Al solute at the Σ17 (530)[001] symmetrical tilt GB in bcc Mo (solute replacing Mo at 3.6 Å from the GB plane, coverage of 1 atom per 0.87 nm²) was studied in r2SCAN (remark: this method missed its lab check), where its segregation energy from substitutional solution in bulk molybdenum (negative when the solute is bound) equals 0.14 eV.